DFT results

ThCN (C2/m, monoclinic) was studied in r²SCAN, where its heat of formation equals -1.14 eV atom⁻¹. IrLa₂Ge₃ (Fmmm, orthorhombic) was studied in r2SCAN+rVV10, where its heat of formation equals -0.94 eV atom⁻¹. WTaHf₃Si₃N (P3̄1m, trigonal) was studied in PBEsol, where its heat of formation equals -1.04 eV atom⁻¹. Mo₂TaRuSc₁₇O₃₆ (P1, triclinic) was studied in r²SCAN, where its heat of formation equals -3.42 eV atom⁻¹. ScTaC2 (I41/amd) was studied in r²SCAN, where its heat of formation equals -0.81 eV atom⁻¹. Within r²SCAN, PdNi₂Ta (I4/mmm, tetragonal) is found to have a heat of formation of -0.32 eV atom⁻¹. Within r2SCAN+rVV10, TiY₂NaO₅Cl (P4/nmm, tetragonal) is found to have a heat of formation of -3.36 eV atom⁻¹. Within r2SCAN+U, Ni₂CuLaSr₂Te₂O₁₂ (P2₁, monoclinic) is found to have a heat of formation of -1.97 eV atom⁻¹. VLiK₂O₄ (C2/m, monoclinic) was studied in r²SCAN, where its heat of formation equals -2.45 eV atom⁻¹. WCl₂F₂ (Immm, orthorhombic) was studied in r2SCAN+rVV10, where its heat of formation equals -1.87 eV atom⁻¹. Within r²SCAN, AlCo₂Te (I4/mmm, tetragonal) is found to have a heat of formation of -0.17 eV atom⁻¹. Ga₄Ni₆Mg₉O₂₁ (P1̄, triclinic) was studied in r2SCAN+U, where its heat of formation equals -2.26 eV atom⁻¹.